Simulation summary

Within DFT (r2SCAN), a freestanding NW (wire axis ∥ [110], D = 1.04 nm) of cubic tungsten (Im-3m) (24-atom repeat unit) (remark: not checked against measurements; magnetic here, unlike the bulk, perhaps spuriously) is found to have an energy per atom relative to the bulk crystal at 0 K of 1.490 eV/atom and a (E − E<sub>bulk</sub>)/A at 0 K (A the nominal surface area) of 3.90 J m-2. A free-standing (110) slab, 1.48 nm thick, of cubic IrAl (Pm-3m) (number of atomic layers N = 7) was studied in RPBE on rescaled r²SCAN geometries (remark: not checked against measurements), where its energy per atom relative to the bulk crystal at 0 K equals 0.188 eV/atom and its (E − E<sub>bulk</sub>)/A at 0 K (A the nominal surface area) equals 1.62 J m-2. Within RPBE on rescaled PBEsol geometries, a free-standing (111) slab, 1.81 nm thick, of cubic platinum (Fm-3m) (number of atomic layers N = 8) (remark: not checked against measurements) is found to have an energy per atom relative to the bulk crystal at 0 K of 0.138 eV/atom and a (E − E<sub>bulk</sub>)/A at 0 K (A the nominal surface area) of 1.28 J m-2. Within RPBE on rescaled r²SCAN geometries, a free-standing (100) slab, 0.4 nm thick, of cubic aluminum (Fm-3m) (number of atomic layers N = 2) (remark: not checked against measurements) is found to have an energy per atom relative to the bulk crystal at 0 K of 0.478 eV/atom and a (E − E<sub>bulk</sub>)/A at 0 K (A the nominal surface area) of 0.93 J m-2. A free-standing (101) slab, 0.37 nm thick, of tetragonal copper dialuminide (I4/mcm) (slab of 6 atomic layers cleaved to leave Al 0.34 Å above the underlying Cu plane on each face) was studied in PBEsol on rescaled r²SCAN geometries (remark: not checked against measurements), where its energy per atom relative to the bulk crystal at 0 K equals 0.649 eV/atom and its (E − E<sub>bulk</sub>)/A at 0 K (A the nominal surface area) equals 1.35 J m-2. Within PBEsol on rescaled r²SCAN geometries, a freestanding NW (wire axis ∥ [100], D = 0.81 nm) of cubic ruthenium monosilicide (Pm-3m) (modeled as a periodic Ru<sub>6</sub>Si<sub>6</sub> cell of 12 atoms) (remark: not checked against measurements) is found to have an energy per atom relative to the bulk crystal at 0 K of 0.975 eV/atom and a (E − E<sub>bulk</sub>)/A at 0 K (A the nominal surface area) of 2.55 J m-2. Within PBEsol on rescaled r²SCAN geometries, a free-standing 1.52 nm diameter [100] nanowire of Nb (Im-3m) (33 atoms per repeat) (remark: not checked against measurements) is found to have an energy per atom relative to the bulk crystal at 0 K of 0.737 eV/atom and a (E − E<sub>bulk</sub>)/A at 0 K (A the nominal surface area) of 2.51 J m-2. A free-standing (110) slab, 0.47 nm thick, of cubic tantalum (Im-3m) (number of atomic layers N = 2) was studied in PBEsol on rescaled r²SCAN geometries (remark: not checked against measurements), where its energy per atom relative to the bulk crystal at 0 K equals 1.247 eV/atom and its (E − E<sub>bulk</sub>)/A at 0 K (A the nominal surface area) equals 2.62 J m-2. A freestanding NW (wire axis ∥ [111], D = 1.18 nm) of cubic molybdenum (Im-3m) (19-atom repeat unit) was studied in RPBE on rescaled r²SCAN geometries (remark: not checked against measurements), where its energy per atom relative to the bulk crystal at 0 K equals 0.940 eV/atom and its (E − E<sub>bulk</sub>)/A at 0 K (A the nominal surface area) equals 2.80 J m-2. A free-standing (110) slab, 3.03 nm thick, of cubic scandium trialuminide (Pm-3m) (21 atomic planes thick, aluminum outermost on each side) was studied in PBEsol on rescaled r²SCAN geometries (remark: not checked against measurements), where its formation energy per atom relative to the bulk compound at 0 K (chemical potential of excess atoms taken from aluminum metal) equals 0.099 eV/atom and its surface energy per nominal area at 0 K (excess atoms referenced to Al metal) equals 1.42 J m-2. A free-standing (10-10) slab, 1.12 nm thick, of hexagonal palladium silicide (P-62m) (slab of 14 atomic layers cleaved to leave Pd 0.34 Å above the underlying Si plane on each face) was studied in DFT (r2SCAN) (remark: not checked against measurements), where its energy per atom relative to the bulk crystal at 0 K equals 0.242 eV/atom and its (E − E<sub>bulk</sub>)/A at 0 K (A the nominal surface area) equals 1.54 J m-2. Within DFT (r2SCAN), a freestanding NW (wire axis ∥ [110], D = 1.2 nm) of cubic PtAl (P2<sub>1</sub>3) (modeled as a periodic Al<sub>27</sub>Pt<sub>27</sub> cell of 54 atoms) (remark: not checked against measurements) is found to have an energy per atom relative to the bulk crystal at 0 K of 0.616 eV/atom and a (E − E<sub>bulk</sub>)/A at 0 K (A the nominal surface area) of 2.05 J m-2. A freestanding NW (wire axis ∥ [111], D = 0.56 nm) of cubic gold (Fm-3m) (10-atom repeat unit) was studied in DFT (r2SCAN) (remark: not checked against measurements; partly reconstructed from the ideal cut), where its energy per atom relative to the bulk crystal at 0 K equals 0.911 eV/atom and its (E − E<sub>bulk</sub>)/A at 0 K (A the nominal surface area) equals 1.16 J m-2. Within RPBE on rescaled r²SCAN geometries, a free-standing (100) slab, 3.93 nm thick, of cubic copper (Fm-3m) (number of atomic layers N = 22) (remark: not checked against measurements) is found to have an energy per atom relative to the bulk crystal at 0 K of 0.046 eV/atom and a (E − E<sub>bulk</sub>)/A at 0 K (A the nominal surface area) of 1.21 J m-2. Within DFT (PBEsol), a freestanding NW (wire axis ∥ [110], D = 0.66 nm) of cubic cobalt aluminide (Pm-3m) (modeled as a periodic Al<sub>6</sub>Co<sub>6</sub> cell of 12 atoms) (remark: not checked against measurements) is found to have an energy per atom relative to the bulk crystal at 0 K of 1.306 eV/atom and a (E − E<sub>bulk</sub>)/A at 0 K (A the nominal surface area) of 3.05 J m-2. A free-standing (001) slab, 1.02 nm thick, of tetragonal titanium aluminide (P4/mmm) (hkl in the 4-atom cell basis, number of atomic layers = 5, both surfaces terminated by Al) was studied in DFT (r2SCAN) (remark: not checked against measurements), where its formation energy per atom relative to the bulk compound at 0 K (chemical potential of excess atoms taken from aluminum metal) equals 0.269 eV/atom and its surface energy per nominal area at 0 K (excess atoms referenced to Al metal) equals 1.36 J m-2. Within RPBE on rescaled r²SCAN geometries, a free-standing 1.26 nm thick (10-10) film of WC (P-6m2) (10 atomic layers, unlike faces with the top one C-terminated) (remark: not checked against measurements) is found to have an energy per atom relative to the bulk crystal at 0 K of 0.358 eV/atom and a (E − E<sub>bulk</sub>)/A at 0 K (A the nominal surface area) of 3.42 J m-2. Within DFT (r2SCAN), a free-standing (110) slab, 0.68 nm thick, of tetragonal tungsten disilicide (I4/mmm) (number of atomic layers N = 3) (remark: not checked against measurements) is found to have an energy per atom relative to the bulk crystal at 0 K of 0.594 eV/atom and a (E − E<sub>bulk</sub>)/A at 0 K (A the nominal surface area) of 2.41 J m-2. Within PBEsol on rescaled r²SCAN geometries, a freestanding NW (wire axis ∥ [100], D = 0.46 nm) of cubic silver (Fm-3m) (4-atom repeat unit) (remark: not checked against measurements) is found to have an energy per atom relative to the bulk crystal at 0 K of 1.247 eV/atom and a (E − E<sub>bulk</sub>)/A at 0 K (A the nominal surface area) of 1.37 J m-2. Within PBEsol on rescaled r²SCAN geometries, a free-standing (0001) slab, 1.43 nm thick, of hexagonal molybdenum phosphide (P-6m2) (9 atomic planes thick, molybdenum outermost on each side) (remark: not checked against measurements) is found to have a formation energy per atom relative to the bulk compound at 0 K (chemical potential of excess atoms taken from molybdenum metal) of 0.432 eV/atom and a surface energy per nominal area at 0 K (excess atoms referenced to Mo metal) of 3.49 J m-2. A free-standing (111) slab, 0.88 nm thick, of cubic rhodium (Fm-3m) (number of atomic layers N = 4) was studied in PBEsol on rescaled r²SCAN geometries (remark: not checked against measurements), where its energy per atom relative to the bulk crystal at 0 K equals 0.469 eV/atom and its (E − E<sub>bulk</sub>)/A at 0 K (A the nominal surface area) equals 2.43 J m-2. A free-standing (10-10) slab, 1.06 nm thick, of hexagonal cobalt (P6<sub>3</sub>/mmc) (10 atomic layers thick, outermost Co layer on each side 0.71 Å from the subsurface layer before relaxation) was studied in r²SCAN on rescaled PBEsol geometries (remark: not checked against measurements), where its energy per atom relative to the bulk crystal at 0 K equals 0.289 eV/atom and its (E − E<sub>bulk</sub>)/A at 0 K (A the nominal surface area) equals 2.34 J m-2. Within DFT (r2SCAN), a free-standing (0001) slab, 1.73 nm thick, of hexagonal osmium (P6<sub>3</sub>/mmc) (number of atomic layers N = 8) (remark: not checked against measurements) is found to have an energy per atom relative to the bulk crystal at 0 K of 0.325 eV/atom and a (E − E<sub>bulk</sub>)/A at 0 K (A the nominal surface area) of 3.20 J m-2. Within DFT (r2SCAN), a free-standing 0.48 nm diameter [100] nanowire of Mo3Al (Pm-3n) (6 atoms per repeat, as Al2Mo4) (remark: not checked against measurements) is found to have a formation energy per atom relative to the bulk compound at 0 K (chemical potential of excess atoms taken from aluminum metal) of 2.146 eV/atom and a surface energy per nominal area at 0 K (excess atoms referenced to Al metal) of 2.74 J m-2.